SnPbSSe (P4/mmm, #123) was studied in r²SCAN, where its formation energy from the elements equals -0.52 eV/atom.
FeLuTe3 (Pm-3m, #221) was studied in PBE, where its electronic density of states near the Fermi level (within about 0.2 eV) equals 1.266 states/eV per atom, its spin polarization ratio near the Fermi energy equals -47.82 % and its maximum site-projected spin moment equals 2.279 μ_B.
Within PET-MAD-S 1.6+D3(BJ) (machine-learned potential), ordered BeI1.25Br0.75 (P1, #1) (-1% biaxial strain in the (001) plane) is found to have a ΔE vs. the undeformed cell of 0.396 meV per atom and a ⟨σ∥⟩ (tension positive) of -0.200 GPa.
Within PET-OMAD-S (machine-learned potential), ordered Ge0.2Si0.8C (P3m1, #156) is found to have a G_VRH of 165.9 GPa, a Young's modulus (Voigt–Reuss–Hill average) of 392.5 GPa, a stiffness matrix element C11 of 450.8 GPa, a stiffness matrix element C12 of 105.6 GPa, a stiffness matrix element C13 of 61.23 GPa and a stiffness matrix element C33 of 497.1 GPa.
Within r²SCAN, CrZnCdO4 (P4_322, #95) is found to have a magnetic moment per atom of 0.29 μ_B/atom.
Within SCAN, Ni3Ta (Pmmn, #59) (remark: doubtful: it includes the strain energy of another functional's geometry) is found to have a formation energy from the elements of -0.34 eV/atom.
MnSi2 (I4/mcm) was studied in SevenNet-l3i5 (machine-learned potential), where its stiffness matrix element C44 equals 59.81 GPa, its VRH Poisson's ratio equals 0.317, its vL (polycrystal) equals 7.122 km s⁻¹, its shear sound speed (polycrystalline) equals 3.690 km s⁻¹ and its elastic-constant Debye temperature TD equals 529.4 K.
FeMgO2 (R-3m, #166) (-1.6% biaxial strain in the (0001) plane) was studied in PET-OMat-S (machine-learned potential), where its mean atomic volume equals 9.9 A^3/atom.